Computed values

[HSE] wurtzite AlN, Li_Al defect, charge +1, spin 3/2, about C3v symmetry, nucleus: N with 3 Al at 1.89 to 1.92 Å and 1 Li at 2.09 Å, with the most spin, mean of 3 alike: principal ¹⁴N hyperfine value (smallest in size) = -4.98 MHz, principal ¹⁴N hyperfine value (middle in size) = -5.06 MHz, principal ¹⁴N hyperfine value (largest in size) = 28.6 MHz, core-polarization part of the isotropic ¹⁴N hyperfine coupling = -11.2 MHz